rhombohedral cesium germanium tribromide was studied in DFT-r2SCAN, where its electronic permittivity equals 5.17. Within r2SCAN, static, by perturbation theory, Li5Sr4Ta7O24 in R3 is found to have a powder's static d of 3.55 pm/V and a static d for like polarisations in the best direction of 5.68 pm/V. Within DFT-r2SCAN, Zn(NO3)2 (zinc nitrate) in Pa-3 is found to have a net moment of 0.0 μB/atom. LiLa2O2(PO4) in C2 was studied in r2SCAN+rVV10, where its volume equals 13 Å³/atom.